Calculated properties

Compound & Symmetry & Case & Method & Remark & Result \\
\hline
Fe6Ga2B & P31m & neutral Ga vacancy, 27-atom cell, from the pure elements & HSE06 & doubtful: it includes the strain energy of another functional's geometry & formation enthalpy 1.2 eV \\
GeInPd4Pt & No. 123 & neutral In-on-Pd antisite defect (In_Pd), simulation box of 28 atoms & MS-B86bl & - & near-Fermi-level density of states (DOS, window half-width ≈ 0.4 eV) 0.221 states/eV per atom \\